Calculated properties

crystal  case  theory  remark  static-lattice sublimation energy [kJ/mol]  molar enthalpy of sublimation at T = 298 K, taken as the electronic sublimation energy minus 2RT [kJ/mol]
solid Al(NMe3)2Cl2H  molecular solid crystallizing in Pnma with 4 formula units in the primitive cell  r²SCAN+rVV10//rev-vdW-DF2  the same calculation in rev-vdW-DF2 missed its lab check on differences between like compounds  101.1  96.2